Calculated properties

We ran HSE06 on the Mg-vacancy pair (MgSi–VC) in 4H-SiC (in its lowest form at each charge) (remark: not checked against measurements) and found that its ΔV_rel (q = -1, EF = EV) is 4.4 Å^3, its relaxation volume (charge state -1, electron reservoir at the CBM) is 4.0 Å^3, its dE_f/dε_∥ ((001) biaxial strain, tension positive, charge state -1, EF = E_VBM) is 11 meV/%, its strain sensitivity of the defect formation energy under [100] uniaxial tensile stress, signed minimum over orientations (q = -1, Fermi level at VBM) is -11 meV/% and its maximum strain derivative of the defect formation energy over orientations, uniaxial tension along [100], charge state -1, Fermi level at the VBM is 35 meV/%.